Computed values

Crystal	Space group	System	Theory	Remark	Result
SrCuNiP2	I-4m2	(100) surface, 6.0 Å film	SevenNet-l3i5 (machine-learned potential)	-	E_surf 0.72 J m⁻²
L21 ScPd2Al	-	-	vdW-DF-cx	-	DOS within ~0.2 eV of E_F 0.481 states/eV per atom; Fermi velocity averaged over the Fermi surface 6.335 10⁵ m/s
monoclinic La3PdPtGe2	C2/c	-	SG4	doubtful: it includes the strain energy of another functional's geometry	E_form -0.90 eV/atom
trigonal CoCuIn3	P3m1	(11-20) facet, t_film = 6.6 Å	HSE06 hybrid DFT	doubtful	DOS within ~0.2 eV of E_F 0.415 states/eV per atom
monoclinic MgGaAlO4	C2/m	neutral aluminum antisite on the magnesium site, 42-atom simulation cell	r²SCAN+D4	-	calculated largest E_g near the Fermi energy 4.274 eV; calculated electronic gap between occupied and empty levels 0.000 eV
rhombohedral AgCu3Al3	R3m	(11-20) facet, t_film = 5.5 Å	HSE06 hybrid DFT	doubtful: the cells may differ in a second way, such as a distortion that only some of them made, so their differences needn't come from the stated change	DOS within ~0.2 eV of E_F 0.275 states/eV per atom
orthorhombic ScSbTe	Pnma	-	DFT (PBEsol)	-	lowest q = 0 optical phonon frequency ν_opt (minus sign if imaginary) 62.04 cm-1
trigonal ScPdP	P31m	neutral scandium antisite on the palladium site, 27-atom cell, μ_i = μ_i(pure element)	r²SCAN+D3(BJ)	-	defect formation energy 0.88 eV
Ba2Mg4Sn3Sb	P-4m2	neutral Sn interstitial, 40-atom cell, from the pure elements	HSE06 hybrid DFT	doubtful: it includes the strain energy of another functional's geometry	defect formation energy 2.51 eV
trigonal PtSeTe	P3m1	(11-20) facet, t_film = 7.9 Å	DFT-LDA	-	DOS within ~0.2 eV of E_F 0.681 states/eV per atom
orthorhombic YScIr	Pnma	(001) facet, t_film = 17.1 Å	r2SCAN meta-GGA	-	E_surf 1.20 J m⁻²
Fe4IrAl5	-	(110) film, about 8 Å thick, with Zn for the outermost Al	DFT (PBEsol)	-	DOS within ~0.2 eV of E_F 0.726 states/eV per atom; spin polarization near E_F -40.36 %; largest local spin magnetic moment μ_spin 2.325 μ_B